DFT results

- TiV3O8 (space group P1, no. 1): r2SCAN+U single-crystal elastic constant C44 74.8 GPa, single-crystal elastic constant C55 60.8 GPa, single-crystal elastic constant C66 52.6 GPa, single-crystal elastic constant C14 -6.7 GPa, single-crystal elastic constant C15 2.7 GPa, single-crystal elastic constant C16 2.2 GPa
- Ti3Pd4P4 (space group Pm): r²SCAN real relative permittivity (n² − k²) at 633 nm 4.6, imaginary dielectric function ε2(633 nm) 23
- C20H26FNO2 (space group P1, no. 1): r2SCAN+rVV10 mean atomic volume 8.6 A^3/atom
- HfPo (space group P63/mmc, no. 194): r²SCAN D(EF) 0.28 per eV per atom
- Rb3Sm2ErTe6 (space group C2/m, no. 12): r2SCAN+rVV10 enthalpy of formation -1.66 eV atom⁻¹
- YRu3Si7 (space group R-3c, no. 167): r²SCAN yttrium electric field gradient (Vzz) 4.82 ×10²¹ V/m², asymmetry parameter of the electric field gradient at Y 0.00, ruthenium electric field gradient (Vzz) -2.54 ×10²¹ V/m², asymmetry parameter of the electric field gradient at Ru 0.71, magnitude of the Ru quadrupole coupling constant 28.3 MHz, highest pure quadrupole resonance frequency of ruthenium 7.85 MHz
- MnAsO4·H2O (space group C2/c, no. 15): r2SCAN+U single-crystal elastic constant C44 34.4 GPa, single-crystal elastic constant C55 45.5 GPa, single-crystal elastic constant C66 36.9 GPa, single-crystal elastic constant C15 -25.8 GPa, single-crystal elastic constant C25 -6.7 GPa, single-crystal elastic constant C35 -17.5 GPa
- ScNi6Si4 (space group P-6m2): r²SCAN real relative permittivity (n² − k²) at 633 nm 3.3, imaginary dielectric function ε2(633 nm) 19
- Ba2MgF6 (space group P-3m1, no. 164): r²SCAN r2SCAN gap without SOC 8.22 eV
- CsSnI4 (space group Cmcm, no. 63): r2SCAN+rVV10 enthalpy of formation -0.87 eV atom⁻¹
- Sr2Pt2Ge (space group Fdd2, no. 43): r²SCAN hyperbolic bandwidth 0.00 eV, absorptive part ε2 of the interband dielectric function averaged from 800 to 2500 nm 31
- Na2ZnMnO4 (space group P2/m, no. 10): HSE theoretical band gap Eg 2.22 eV
- PuRhHg (space group Cmcm, no. 63): r²SCAN enthalpy of formation -0.53 eV atom⁻¹
- Ni5RhTe12 (space group C2/m, no. 12): r2SCAN+rVV10 Fermi-level DOS including spin-orbit effects 0.45 per eV per atom
- Pb3P4O13 (space group P-1, no. 2): r²SCAN per-atom electron population of the occupied O(2p) states 5.0, centroid of the occupied O 2p PDOS (E_VBM = 0) -3.12 eV
- Cu3BSe4 (space group I-42m, no. 121): r²SCAN (remark: metallic, and in good metals electrons carry most of the heat) B/G ratio 2.91, longitudinal sound velocity vL 4.62 km s⁻¹, transverse speed of sound 2.25 km s⁻¹, average sound speed v_avg 2.52 km s⁻¹, Debye temperature θD 284 K, κ_min 0.72 W/(m·K)